Computed values

Crystal	System	Method	Remark	Spin-resolved specific resistance (spin up) [fΩ m²]	Specific resistance of the spin-down channel [fΩ m²]
Co at the Σ9 (221)[1-10] symmetric tilt boundary in face-centred cubic Ir	on Ir sites, solute coverage 2.25 atoms/nm²	PBEsol + Landauer transport	the same calculation in r2SCAN missed its lab check on pure metals' clean boundaries; the functionals differ widely on the added resistance; what a magnetic solute adds depends strongly on the functional; may not be converged	1.46	1.29
Mn at the Σ9 (221)[1-10] symmetric tilt boundary in face-centred cubic Rh	on Rh sites, solute coverage 2.31 atoms/nm²	LDA + Landauer transport	the same calculation in r2SCAN missed its lab check on pure metals' clean boundaries; what a magnetic solute adds depends strongly on the functional; may not be converged	0.843	1.03
cobalt replacing ruthenium at a Σ5 (210)[001] symmetrical tilt boundary in CsCl-structured RuAl	boundary loaded with 2.51 solute atoms per nm²	LDA + Landauer transport	the same calculation in r2SCAN missed its lab check on pure metals' clean boundaries; the functionals differ widely on the added resistance; what a magnetic solute adds depends strongly on the functional; may not be converged; its magnetic state is unsure	3.67	3.65